orthorhombic V3MoSi2 (space group Fmm2) / r2SCAN meta-GGA / intrinsic resistivity at 300 K 71 micro-ohm cm
trigonal BaMg2P2O8 (space group P-3) / r2SCAN meta-GGA / enthalpy of formation -2.9 eV per atom
W2N (space group P63/mmc) / r2SCAN meta-GGA (remark: without LO-TO splitting) / maximum zone-center phonon frequency (no LO-TO splitting) 575 cm⁻¹
rhombohedral MgZn4S4Se (space group R3m), (0001) biaxial strain, ε = +2% / r2SCAN meta-GGA / calculated minimum direct band gap 2.176 eV
triclinic LiCuZnSnS2Se2 (space group P1) / optB88-vdW / hole effective mass mh* harmonically averaged over directions 0.394 m₀
triclinic Sn2PtSe3S3 (space group P1) / r2SCAN+rVV10 / mean bond length at the S site for 3-fold coordination 2.519 Å
monoclinic SrGe2Br3Cl3 (space group Cm) / r2SCAN+rVV10 / mean bond length at the Br site for 3-fold coordination 2.931 Å / mean bond length at the Cl site for 3-fold coordination 2.749 Å
monoclinic Ga2S3, (001) biaxial strain, ε = -1.2% / SCAN+rVV10 (remark: doubtful: the cell isn't fully relaxed) / strain energy Es 2.038 meV per atom / mean in-plane stress σ∥ (positive = tensile) -0.907 GPa
tetragonal Y2CuZnP2O2 (space group P-4m2) / MACE-MPA-0 (machine-learned potential) / average volume per atom 16 Å^3/atom
TiIrPt (space group P63/mmc) / r2SCAN meta-GGA / lattice parameter a 4.362 Å / c lattice constant 5.437 Å / D_calc 16.13 g/cm3 / average nearest-neighbor distance ⟨dNN⟩ 2.585 Å
cubic HfFeIrGa (space group F-43m) / r2SCAN meta-GGA (remark: without LO-TO splitting) / maximum zone-center phonon frequency (no LO-TO splitting) 233 cm⁻¹
cubic MnRu2As (space group Fm-3m) / HISS / magnetic moment per atom 1.0 μB per atom
cubic BaSrMgMoO6 (space group F-43m), at 20 GPa / DFT (PBEsol) / lowest ω_opt(Γ) (< 0 if imaginary) -74.66 cm⁻¹ / direction-averaged optical dielectric constant 5.083 / long-wavelength index of refraction (isotropic average) 2.255 / signed birefringence (nε − nω) 0.000
monoclinic HfSnS2Se2 (space group Cm) / rVV10 (remark: doubtful: it relaxed to a cell whose proportions differ from the given one's by over 8%) / mean density of states in a window of roughly ±0.4 eV centred on EF 0.265 states/eV per atom / ω_max(Γ) of the simulation cell 303.6 cm⁻¹
Mg2Zn3S2SeTe2 (space group Cm) / DFT (PBEsol) / average volume per atom 25 Å^3/atom
ZrCu2Ni2Ga (space group Imm2), +0.5% biaxial strain in the (001) plane / r2SCAN meta-GGA / lattice parameter a 4.775 Å / length of lattice vector b 4.929 Å / c lattice constant 6.751 Å / D_calc 8.473 g/cm3 / average nearest-neighbor distance ⟨dNN⟩ 2.518 Å / shortest Ga nearest-neighbour distance 2.769 Å
tetragonal Ba2In2O5 (space group I-42m) / PBEsol+D3(BJ) (remark: doubtful: it includes the strain energy of another functional's geometry) / enthalpy of formation -2.2 eV per atom
tetragonal LuTi2Ga4 (space group I4/mmm), +2.4% [001] uniaxial strain / PET-OMAD-S (machine-learned potential) (remark: without LO-TO splitting) / maximum zone-center phonon frequency (no LO-TO splitting) 284 cm⁻¹
Y4RuNi3 (space group P4/mmm) / r2SCAN-L / mean density of states in a window of roughly ±0.2 eV centred on EF 0.559 states/eV per atom
orthorhombic In5PAs2Sb2 (space group Imm2), under +2.4% shear between [100] and [001] / r2SCAN meta-GGA / strain energy Es 1.881 meV per atom / stress in shear 0.831 GPa
monoclinic Cd2Sn3O8 (space group C2/m) / WC / average volume per atom 14 Å^3/atom
trigonal Nb3VSi2C2 (space group P3m1) / DFT (PBEsol) / intrinsic resistivity at 300 K 22 micro-ohm cm
orthorhombic VNO2F6 (space group Cmmm), at 3 GPa / r2SCAN+D3(BJ) (remark: doubtful) / average volume per atom 11 Å^3/atom
cubic BaCaAuSb (space group F-43m) / r2SCAN meta-GGA / lattice parameter a 7.918 Å / D_calc 6.639 g/cm3 / average nearest-neighbor distance ⟨dNN⟩ 3.428 Å